Computed values

- Cu2FeF6 in P2_1/c, no. 14: HSE E_form -2.10 eV per atom
- MgGeO2(OH)2 in P2_1, no. 4: HSE06+D3 E_form -1.82 eV per atom
- CdPo in Pnnm, no. 58: r²SCAN E_form -0.34 eV per atom
- ZrFe5Ge in Pnma: r²SCAN E_form -0.07 eV per atom